Calculations on Rb3NbS4 (space group No. 62) with r²SCAN+rVV10 yield an E_form of -1.47 eV per atom.

Calculations on CaIn8 (space group No. 139) with r²SCAN yield an E_form of -0.16 eV per atom.

Calculations on pyrochlore Y2Pt2O7 with r²SCAN yield an E_form of -2.25 eV per atom.

Calculations on PtO(SO4) (space group No. 2) with r²SCAN+D4 yield an E_form of -0.89 eV per atom.

With r²SCAN+rVV10, we obtain for Na2PtAs2 (space group No. 63) an E_form of -0.49 eV per atom.

With r²SCAN+rVV10, we obtain for RbCu4Se3 (space group No. 123) an E_form of -0.45 eV per atom.

Calculations on KGa4 (space group No. 139) with r²SCAN yield an E_form of -0.19 eV per atom.

With r²SCAN, we obtain for Li2GeBr4 (space group Fmm2) an E_form of -1.21 eV per atom.

Calculations on Ga2GeTe (space group Pmc21) with r²SCAN+rVV10 yield an E_form of -0.21 eV per atom.

With r²SCAN, we obtain for KPtTl (space group No. 216) an E_form of -0.01 eV per atom.

With GGA-PBEsol, we obtain for ScCdP8 (space group P-1) an E_form of -0.29 eV per atom.

With HSE, we obtain for CaAu2Cl4 (space group I4/mcm) an E_form of -1.22 eV per atom.

With r²SCAN, we obtain for ordered Na0.5Li0.5Br (space group No. 31) an E_form of -1.73 eV per atom.

With r²SCAN+rVV10, we obtain for YSbO2I2 (space group No. 8) an E_form of -1.99 eV per atom.

With r²SCAN+rVV10, we obtain for Cs2GeSe4 (space group No. 12) an E_form of -0.94 eV per atom.

With r²SCAN+rVV10, we obtain for Mg2HgSb2 (space group No. 156) an E_form of -0.26 eV per atom.

Calculations on TaO(PO4) (space group No. 44) with HSE yield an E_form of -2.66 eV per atom.

With r²SCAN, we obtain for Cs3Na2TaO5 (space group C2/c) an E_form of -2.10 eV per atom.

With r²SCAN+rVV10, we obtain for NaAsF6 (space group No. 148) an E_form of -2.62 eV per atom.

With r²SCAN, we obtain for FeSi-type ZrSb an E_form of -0.81 eV per atom.

Calculations on WSeBr4 (space group No. 79) with r²SCAN+D4 yield an E_form of -0.52 eV per atom.

Calculations on Ca2RhPdH6 (space group Fm-3m) with r²SCAN yield an E_form of -0.64 eV per atom.

With r²SCAN, we obtain for Y2CTe (space group No. 166) an E_form of -1.09 eV per atom.

Calculations on La2BN4 (space group No. 12) with r²SCAN yield an E_form of -1.28 eV per atom.